When the transition state of the gas-phase protolysis MoO2Br2 + HN(CH3)2 → MoO2(N(CH3)2)Br + HBr (singlet path) is calculated with ωB97X-D3(BJ), the forming H–Br bond length is 1.61 Å and the Mayer bond order between the bond-forming H and Br atoms is 0.70.
When a rutile TiO2/SnO2 (001) superlattice (1 and 3 cation planes in turn, stress-free) is calculated with LDA (remark: not checked against measurements), the relative energy vs. 0.25 rutile TiO2 + 0.75 rutile SnO2 is 75.4 meV per formula unit.
When dissociative ionization of gaseous C2H3Cl into CHClCH + H⁺ + 2 e⁻ by electron impact (parent molecule: chloroethylene) is calculated with B2GP-PLYP-D3(BJ)//ωB97X-D3(BJ) (remark: this method's mean absolute error is over its lab check's limit), the 0 K thermochemical limit for the reaction is 18.30 eV.
When F⁻ attack on a SiHF2-GeH3 cluster representing SiGe with Si–Ge bond rupture in aqueous medium (3 further explicit waters, etchant at 1 mol/L, associative path) is calculated with LC-ωPBE-D3(BJ)/SMD//B3LYP-D4 (remark: this method missed its lab check), the G_rel of the reactant complex (RC) at 25 °C, with the infinitely separated reactants set to zero is 45.5 kJ mol⁻¹, the Gibbs free energy at 25 °C of adduct intermediate Int1 referenced to the infinitely separated reactants is -7.3 kJ mol⁻¹, the Gibbs energy ΔG of the 2nd intermediate (addition complex) relative to the infinitely separated reactants at 25 °C is 29.5 kJ mol⁻¹, the free energy at 25 °C of the third activated complex (cleavage of the Si-Ge bond) with the separated reactants taken as zero is 58.7 kJ mol⁻¹, the free-energy change for forming the third intermediate (cleaved bond, new group at the reaction centre) from the separated reactants at 25 °C is 34.5 kJ mol⁻¹ and the Gibbs free energy of the product complex relative to the separated reactants at 25 °C is -104.1 kJ mol⁻¹.
We ran B2GP-PLYP-D3(BJ)//ωB97X-D3(BJ) on the gas-phase dissociative electron attachment e⁻ + TiCl3(NMe2) → TiCl3 + NMe2⁻ (remark: not checked against measurements) and found that its 0 K thermochemical limit for the reaction is 2.92 eV.
We ran r²SCAN on SiGe (space group F-43m) doped with 8.7×10²⁰ cm⁻³ B occupying 3.7% of the Ge sublattice (ordered alloy, periodic array of neutral dopants, at the undoped r2SCAN lattice, no spin-orbit coupling) (remark: not checked against measurements) and found that its number of free holes per dopant atom is 1.
We ran r2SCAN+rVV10 on β-Si3N4(0001) (F: 6.0 nm⁻², NH: 6.0 nm⁻²) plus 4.0 adsorbed HF per nm² (1.50 nm² cell) (remark: a rebuilt layer, which a real surface needn't reach) and found that its ⟨q_Bader⟩ before modification, lifted surface N bonded to 1 added H is -2.01 e, its mean Bader charge after the modification, lifted surface N bonded to 1 H of the added atoms is -1.61 e, its average length on the unmodified surface of the back bonds to Si that stay intact, for surface N later lifted and bonded to 1 added H is 1.693 Å and its N–Si bond length following modification, averaged over the intact back bonds of raised surface N bonded to 1 added H is 1.669 Å.
We ran r2SCAN+rVV10 on reconstructed hydroxylated hexagonal La2O3(0001) with OH groups after adsorption of 6.7 HCl/nm² (1.20 nm² cell) (remark: a rebuilt layer, which a real surface needn't reach; from a provisional projection) and found that its mean H-O ICOHP for added H bonded to 1 O is -9.43 eV and its average H–O ICOBI of added H atoms coordinated to 1 O is 0.77.
When As-doped Al(111) (one substitutional dopant, site 2.4 Å below the surface) is calculated with rev-vdW-DF2 (remark: this method missed its lab check on pure metals), the As-on-Al defect formation energy E_f (chemical potentials: gas-phase AsH3 − 3/2 H2 for As, elemental solid for Al) is -0.47 eV and the E_seg (vs. equivalent site 4.7 Å deep, negative when this site is preferred) is -0.07 eV.
We ran PBE0-D3(BJ)/SMD//B3LYP-D4 on aqueous-phase scission of the zirconium–oxygen bond in Zr(OH)3-OZr(OH)3 (a molecular model for ZrO2) by H2O2 (whose oxygen–oxygen bond stays intact) (3 further explicit waters, etchant at 1 mol/L, an alternative to the lowest path found, a path on which the metal first binds the new group) (remark: this method missed its lab check; the metal has fewer neighbors than in many solids, so may react far more easily than its film; the metal may hold too few waters; ωB97M-V's barriers on metals are below measured ones; forms with a further bridge, which can be much lower, were left out) and found that its Gibbs free energy of activation ΔG‡ at 25 °C for the greatest climb from the reactants or any previously reached minimum is 64.8 kJ mol⁻¹.
When Ta(CH3)3(NH2)Cl2 adsorbed on the N termination of epsilon-TaN(10-11) is calculated with optB88-vdW//rev-vdW-DF2 (remark: the same calculation in rev-vdW-DF2 missed its lab check; a bond is so stretched that an adsorbate may be little more than its pieces; a pose with a barely broken bond is lower; some starts fell apart, so it may be short-lived), the energy of formation from Ta(s), CH4(g), HCl(g), NH3(g) and H2(g) is -2.58 eV.
We ran ωB97M-V//ωB97X-D3(BJ) on gaseous Ni(MeCp)H (name: hydrido(methylcyclopentadienyl)nickel) (remark: the singlet is spin-contaminated, so the true gap is probably about twice this) and found that its relative electronic energy of the singlet (triplet = 0) is 0.41 eV.